DFT results

r²SCAN+D3(BJ)-ATM predicts that a F substitutional on O (FO) (2-fold site) in IO3Rb in Pmn21 (site fraction 1/24) has a substitution energy E_sub of -0.62 eV.
PBEsol gives In substituting for Hg in Cd3HgS3Se in Cm (1 in 4) a substitution energy E_sub of -0.20 eV.
r²SCAN predicts that S substituting for Te (3-fold site) in hexagonal Sb2Te in P-3m1 (1 in 12) (remark: doubtful: it includes the strain energy of another functional's geometry) has a substitution energy E_sub of -0.04 eV.
r²SCAN+rVV10 gives a Br substitutional on Se (BrSe) (site 2 of 5) in Pt5SSe5Te4 in P3m1 (site fraction 1/15) a substitution energy E_sub of 0.41 eV.
r²SCAN predicts that Sb substituting for Sn in TiNi2Sn in Fm-3m (1 in 8) has a substitution energy E_sub of 0.15 eV.
PBEsol gives a Pb substitutional on Sb (PbSb) in Na2SbScTe4 in P2/m (site fraction 1/4) a substitution energy E_sub of 0.03 eV.
r²SCAN gives a Ta substitutional on Te (TaTe) in Fr4O5Te in I4 (site fraction 1/4) (remark: doubtful: the cell's symmetry or starting geometry may have kept it from a lower structure) a substitution energy E_sub of -5.27 eV.
HSE06 gives Zn substituting for Ag in Cr2AgS4 in I41/amd (1 in 4) (remark: doubtful: it includes the strain energy of another functional's geometry) a substitution energy E_sub of -2.22 eV.
r²SCAN predicts that Pt substituting for Pd in CaMgPd2Si2 in P-3m1 (1 in 18) has a substitution energy E_sub of -0.65 eV.
r²SCAN+D3(BJ)-ATM predicts that a Hg substitutional on Cd (HgCd) (site 4 of 4) in Cd4S4SeZn in Imm2 (site fraction 1/12) has a substitution energy E_sub of 1.19 eV.
r²SCAN+SOC predicts that an As substitutional on Nb (AsNb) in A15 AlNb3 (site fraction 1/24) has a substitution energy E_sub of -0.63 eV.
PBEsol predicts that a Hg substitutional on Au (HgAu) in Au3La3Sb4 in I-43d (site fraction 1/12) (remark: doubtful) has a substitution energy E_sub of 1.04 eV.
r²SCAN gives Sn substituting for Al in BeLa3AlS7 in P63 (1 in 4) a substitution energy E_sub of 3.05 eV.
r²SCAN predicts that a Ge substitutional on C (GeC) (site 3 of 3) in C5Ti8 in R-3m (site fraction 1/10) has a substitution energy E_sub of 4.28 eV.
rVV10 gives Cl substituting for C in rhombohedral graphite (C) in R-3m (1 in 50) (remark: doubtful: a reported test of magnetic order or of stability may not show what is said of it) a substitution energy E_sub of 8.23 eV.
r²SCAN+D4+SOC predicts that a Tl substitutional on Al (TlAl) (7-fold site) in Al5SrZn2 in Immm (site fraction 1/20) (remark: doubtful: it includes the strain energy of another functional's geometry) has a substitution energy E_sub of 0.57 eV.
r²SCAN+rVV10 gives a Ti substitutional on Fe (TiFe) in FeLiO8W2 in C2/c (site fraction 1/4) (remark: not the ground state; doubtful: it includes the strain energy of another functional's geometry) a substitution energy E_sub of -4.73 eV.
HSE06 gives Sc substituting for Ni in B2 NiAl in Pm-3m (1 in 16) a substitution energy E_sub of 2.47 eV.
WC predicts that a Mg substitutional on Ti (MgTi) in ilmenite-type O3TiZn (site fraction 1/8) (remark: doubtful: it includes the strain energy of another functional's geometry) has a substitution energy E_sub of 6.29 eV.
BEEF-vdW gives an Au substitutional on Zn (AuZn) in Sc4ZnZr in P4/mmm (site fraction 1/4) a substitution energy E_sub of -0.64 eV.
r²SCAN predicts that a B substitutional on C (BC) (site 2 of 2) in C3Ga2Hf5 in C2/m (site fraction 1/9) has a substitution energy E_sub of 1.39 eV.
PBEsol gives a Br substitutional on S (BrS) (site 1 of 3) in Cd5S6Zn in P31m (site fraction 1/18) (remark: doubtful) a substitution energy E_sub of 0.90 eV.
PET-MAD-S 1.6 (machine-learned potential) predicts that a Br substitutional on Se (BrSe) in Ga2Se2Te in I41md (site fraction 1/16) has a substitution energy E_sub of 0.30 eV.
PBEsol predicts that a Bi substitutional on Pb (BiPb) (site 4 of 4) in MgPb4S2Se3 in Cm (site fraction 1/12) has a substitution energy E_sub of 0.86 eV.
BEEF-vdW gives a Nb substitutional on vanadium (Nb_V) in CuPd2V in Fmmm (site fraction 1/8) (remark: doubtful: it includes the strain energy of another functional's geometry) a substitution energy E_sub of -0.32 eV.
PBEsol gives a Pd substitutional on Ir (PdIr) in FeGaIrTi in F-43m (site fraction 1/8) a substitution energy E_sub of 0.78 eV.
HSE06 gives In substituting for Zn in SrAgZnSi2 in I-4m2 (1 in 5) (remark: doubtful: it includes the strain energy of another functional's geometry) a substitution energy E_sub of 0.28 eV.
r²SCAN predicts that a Pb substitutional on Al (PbAl) in AlAuTi in I4mm (site fraction 1/9) has a substitution energy E_sub of 1.84 eV.
r²SCAN+D3(BJ)-ATM gives an O substitutional on C (OC) (site 2 of 8) in C8Hf3NbTa4 in Cm (site fraction 1/24) a substitution energy E_sub of -3.56 eV.
r²SCAN gives a Mg substitutional on Ti (MgTi) in CuNi2Ti in Pmmn (site fraction 1/8) a substitution energy E_sub of 1.36 eV.
PBEsol predicts that a Ga substitutional on Zn (GaZn) (site 5 of 6) in MgTe7Zn6 in R3m (site fraction 1/18) (remark: doubtful: it relaxed to a cell whose proportions differ from the given one's by over 8%) has a substitution energy E_sub of 1.04 eV.
PET-MAD-S 1.6 (machine-learned potential) gives a S substitutional on N (SN) (site 1 of 5) in CN5Ta5W in Pm (site fraction 1/10) a substitution energy E_sub of 2.56 eV.